Computed values

| Crystal | Space group | Case | Functional | Result |
|---|---|---|---|---|
| CuPS3 | C2/m, monoclinic | - | r2SCAN shifted to the HSE06 gap | long-wavelength refractive index 2.47; high-frequency dielectric constant ε∞ 6.12; real part of the complex refractive index at 589 nm 2.72; long-wavelength birefringence 0.230; double refraction for 589 nm light 0.345; lowest photon energy with direct absorption coefficient α_dir ≥ 1 μm⁻¹ 2.33 eV |
| MnCoZn | I4mm, tetragonal | - | r2SCAN | ωp 5.43 eV; rms band velocity at the Fermi level 5.65 ×10⁵ m/s; ρ0λ product 11.3 ×10⁻¹⁶ Ω m²; lowest Drude plasma frequency 5.38 eV; max. plasma freq. 5.51 eV; ρλ product along the best axis 10.4 ×10⁻¹⁶ Ω m² |
| PtCu3 | Pm-3m, cubic | - | r2SCAN | Pt 5d PDOS per atom integrated over occupied states 9.3; mean energy of the filled platinum 5d states measured from the Fermi level -3.13 eV; Cu 3d PDOS per atom integrated over occupied states 9.8; mean energy of the filled copper 3d states measured from the Fermi level -2.48 eV |
| C16H14O4S2 | P-1, triclinic | - | r2SCAN+rVV10 | hole effective mass at 11° from [110] 3.3 m0; hole effective mass at 22° from [1−10] 9.2 m0; effective hole mass along the ab-plane normal 23 m0 |
| Gd3ScO | Pm-3m, cubic | - | r2SCAN | mean Bader effective charge QB of Gd 0.45 e; mean Bader effective charge QB of Sc 0.16 e; mean Bader effective charge QB of O -1.50 e |
| La2Y3Ru2 | C2/m, monoclinic | recoil-free γ-ray resonance absorption by ruthenium-99 | r2SCAN | isomeric shift of ruthenium referred to Ru metal 0.17 mm/s; Mössbauer quadrupole coupling of ruthenium -0.63 mm/s; main component Vzz of the EFG tensor at Ru -8.20 ×10²¹ V/m²; Ru quadrupolar asymmetry parameter ηQ 0.26 |
| KInGe | P4/nmm, tetragonal | - | HSE06 | calculated VBM–CBM gap 0.0 eV |
| K2Mg5In3 | I4/mmm, tetragonal | - | r2SCAN | mean Bader effective charge QB of K 0.71 e; mean Bader effective charge QB of Mg 1.20 e; mean Bader effective charge QB of In -2.48 e |
| Y2Fe2Ir3B4 | Fmmm, orthorhombic | - | r2SCAN with spin–orbit coupling | magnetocrystalline anisotropy K 1.41 MJ/m³; E_MAE 0.65 meV per magnetic atom |
| Ba6Au2O | P21/c, monoclinic | - | r2SCAN | volume 39 Å³/atom |
| Y4Rh5In | P4/mmm, tetragonal | - | r2SCAN | stiffness coefficient c11 159 GPa; stiffness coefficient c12 122 GPa; stiffness coefficient c13 91.6 GPa; stiffness coefficient c33 192 GPa; stiffness coefficient c44 42.7 GPa; stiffness coefficient c66 51.3 GPa |
| C8H20N4P2S2 | P21/c, monoclinic | - | r2SCAN+rVV10 | hull distance 147 meV per atom; cohesive energy 4.07 eV/atom; ρ_calc 1.37 g/cm³ |
| TaNi4Al5 | P4/mmm | - | r2SCAN | enthalpy of formation -0.6 eV/atom |
| Pd2Pt5B2 | P-1, triclinic | - | r2SCAN | magnitude of e²qQ/h at the B site 0.879 MHz; highest pure quadrupole resonance frequency of boron 0.470 MHz |
| Y6Sn2BiTe3 | C2/m, monoclinic | - | r2SCAN+rVV10 | unscreened free-electron (Drude) plasma energy 3.02 eV; lowest principal unscreened plasma frequency 2.93 eV; energy of the lowest plasmon mode 0.70 eV; spectral width of the transmission window above the plasmon 0.00 eV; solar absorptance αs (opaque) 61 %; visible light transmission (VLT) through a 10 nm film 38 % |
| CuPd5Te8 | F-43m, cubic | - | r2SCAN+rVV10 | main component Vzz of the EFG tensor at Cu 0.00 ×10²¹ V/m² |